Crystal; Space group; Theory; Mass per unit volume [g/cm3]; Decomposition energy (negative if stable) [meV/atom]; Cohesive energy per atom [eV/atom]; N(EF) [per eV per atom]
V6Si2B; P-62m; r²SCAN; 5.60; 84; 5.40; 0.70